formula, symmetry, case, functional, remark, result
SnTiBa2O6, "Fm-3m, no. 225", "neutral interstitial Ti, 40-atom cell", r2SCAN meta-GGA, "doubtful: the run may have ended in a false, metastable or unconverged electronic or spin state", cell spin magnetic moment 2 μ_B
Ti5VAlC3, R3m, "neutral Al-on-V antisite, 40-atom cell", r2SCAN meta-GGA, doubtful, cell spin magnetic moment 1.929 μ_B; largest atomic spin magnetic moment 0.918 μ_B
Ga2MnS2Se2, "P1, no. 1", "neutral interstitial S, 35-atom cell", r²SCAN+rVV10, -, cell spin magnetic moment 25 μ_B; largest atomic spin magnetic moment 4.440 μ_B
ordered In0.5Al0.5As0.5Sb0.5, "Pmn21, no. 31", "neutral In vacancy, 32-atom cell", PBEsol+D3(BJ), doubtful, cell spin magnetic moment 0.164 μ_B; largest atomic spin magnetic moment 0.049 μ_B
MnCaF6, "Fm-3m, no. 225", "Na replacing Ca, 1 in 4", r2SCAN meta-GGA, -, cell spin magnetic moment 11 μ_B; largest atomic spin magnetic moment 2.754 μ_B
MoS2Cl3, "P21/c, no. 14", "neutral antisite Mo on the Cl sublattice (site 3 of 3), 24-atom cell", DFT-LDA, "doubtful: the moment doesn't fit the electron count, so bands are partly filled on this k-mesh", cell spin magnetic moment 0.819 μ_B; largest atomic spin magnetic moment 0.638 μ_B
Fe2Zn13S6Se9, "P1, no. 1", far pair, optB86b-vdW, -, cell spin magnetic moment 8 μ_B; largest atomic spin magnetic moment 3.275 μ_B
magnesium monosulfide, "P63mc, no. 186", "P replacing S (site 2 of 3), 1 in 24", DFT (PBEsol), -, cell spin magnetic moment 1 μ_B; largest atomic spin magnetic moment 0.300 μ_B
alpha-arsenic(III) telluride, "C2/m, no. 12", "Cr replacing Te (site 3 of 3), 1 in 18", PBEsol+SOC, "doubtful: the moment doesn't fit the electron count, so bands are partly filled on this k-mesh", cell spin magnetic moment 2.997 μ_B; largest atomic spin magnetic moment 3.160 μ_B; max. abs. orbital moment on a single atom 0.021 μ_B
AuKTe, "P63/mmc, no. 194", "As replacing Te, 1 in 8", PBEsol0, doubtful, cell spin magnetic moment 0.000 μ_B; largest atomic spin magnetic moment 0.000 μ_B
BiLaO2Te, "I4mm, no. 107", "Pb replacing Bi, 1 in 5", MVS, "doubtful: the moment doesn't fit the electron count, so bands are partly filled on this k-mesh", cell spin magnetic moment 0.740 μ_B; largest atomic spin magnetic moment 0.084 μ_B
ordered CdSe0.75Te0.25, "P3m1, no. 156", "Bi replacing Se (site 1 of 6), 1 in 18", r2SCAN meta-GGA, "doubtful: the moment doesn't fit the electron count, so bands are partly filled on this k-mesh", cell spin magnetic moment 0.866 μ_B; largest atomic spin magnetic moment 0.257 μ_B
Ga3In3P2As4, "P3m1, no. 156", "neutral Ga vacancy (site 2 of 3), 48-atom cell", DFT (PBEsol), "doubtful: the moment doesn't fit the electron count, so bands are partly filled on this k-mesh", cell spin magnetic moment 0.544 μ_B; largest atomic spin magnetic moment 0.051 μ_B
ScInO3, R3, "Ge substituting for In (site 1 of 2), 1 in 8", DFT (PBEsol), doubtful, cell spin magnetic moment 0.340 μ_B; largest atomic spin magnetic moment 0.011 μ_B
HInO2, "P213, no. 198", "Cd replacing In, 1 in 8", optB86b-vdW, -, cell spin magnetic moment 0.999 μ_B; largest atomic spin magnetic moment 0.133 μ_B
NaCrSi2O6, C2/c, "neutral Na-on-Cr antisite, 40-atom cell", DFT (PBEsol), -, cell spin magnetic moment 7 μ_B; largest atomic spin magnetic moment 1.984 μ_B